Simulation summary

AlHf6Zr (Amm2, #38) was studied in r2SCAN, where its dip position in the reflection spectrum equals 390 nm and its reflectance at the dip minimum equals 44 %. Ba2In3Zn (Cm, #8) was studied in r2SCAN, where its lightness in the CIE L*a*b* color space equals 79, its CIELAB a* equals 0.00, its CIELAB b* equals -2 and its CIELAB chroma C* equals 2.